Calculated properties

With HISS, we obtain for a slab cut parallel to the (010) plane of manganese(II) orthogermanate (about 14 Å thick, with Co for the outermost Mn) a maximum atom-resolved spin moment of 4.382 Bohr magnetons.

Calculations on the Sr$_2$IrGa$_2$(010) surface [C2/m] (8.7 Å film) with r2SCAN yield a surface energy σ of 0.85 J/m2.

With r2SCAN, we obtain for C on the N site (C$_{\mathrm{N}}$) in Zr$_3$InN [Cmcm] (1 in 6) a cell parameter a of 3.389 angstrom, a b-axis lattice constant of 11.94 angstrom, a unit-cell edge length c of 9.216 angstrom, an average distance from the impurity site to the 6 nearest atoms of 2.299 angstrom and a ΔV$_{atom}$/V$_{atom}$ of 0.526 %.

Calculations on Sr$_8$Pd$_5$Au [I$\bar{4}$] with r2SCAN+SOC yield a density of states within about 0.4 eV of the Fermi energy of 0.436 states/eV per atom.

With BEEF-vdW, we obtain for V$_2$Fe$_3$Pt$_3$ [Pmmm] (remark: doubtful) a density of states within about 0.4 eV of the Fermi energy of 0.757 states/eV per atom, a spin polarization near E$_F$ of -78.30 % and a maximum atom-resolved spin moment of 2.613 Bohr magnetons.

With HSE06+D3(BJ), we obtain for a freestanding sheet of ordered HfS$_{1.4}$Se$_{0.6}$ [Cm] (1 layer) (remark: doubtful) an electron effective mass of 0.41 m0.

Calculations on Sn substituting for Sb (site 6 of 6) in InAl5Sb6 [Pm] (1 in 12) with r2SCAN yield a cell parameter a of 7.629 angstrom, a b-axis lattice constant of 4.406 angstrom, a unit-cell edge length c of 10.87 angstrom, an average distance from the impurity site to the 4 nearest atoms of 2.668 angstrom and a ΔV$_{atom}$/V$_{atom}$ of 0.141 %.

Calculations on BaCaLa [P4/nmm] with r2SCAN yield a cell parameter a of 4.029 angstrom and a unit-cell edge length c of 17.71 angstrom.